formula & system & theory & remark & result \\
\hline
low-density non-crystalline InGaZnO$_4$ (mass density 5.53 g/cm³) & Zn atom (bonded to 4 O; 3.36 Å from the defect) at an O vacancy holding one H (charge -1; as H on metal; the missing O was bonded to 1 Ga and 2 Zn; nearest metals Ga at 1.6 Å, Zn at 2.4 Å, Zn at 2.8 Å, Zn at 3.3 Å and Ga at 3.3 Å) & LAK on r2SCAN geometries & such values missed their lab check; a learned potential made the glass; metals trap two of the electrons, and in HSE06 such forms are almost never as stable as charge +1 & C_Q(⁶⁷Zn) -27.7 MHz \\
amorphous In-Ga-Zn oxide (In:Ga:Zn = 1:1:4) & Zn atom (bonded to 4 O at 1.93 to 2.01 Å) (the lower in coupling of 2 such), defect-free, quenched sample 1 & LAK on r2SCAN geometries & such values missed their lab check; a learned potential made the glass & C_Q(⁶⁷Zn) -19.2 MHz \\
amorphous InZnO_x (In/Zn = 1/3) & Zn atom (with a share of the trapped electrons; neighbours O at 2.01, 2.05 and 2.05 Å; nearest metal Zn at 2.45 Å; 4.82 Å from the defect) at interstitial H (charge -1; as a hydroxyl; nearest metals Zn at 2.3 Å, Zn at 2.5 Å, Zn at 2.6 Å, In at 2.7 Å and Zn at 3.0 Å) & r2SCAN & such values missed their lab check; a learned potential made the glass; it may ionize in a larger cell; metals trap two of the electrons, and in HSE06 such forms are almost never as stable as charge +1 & C_Q(⁶⁷Zn) -10.6 MHz; EFG tensor asymmetry 0.27 \\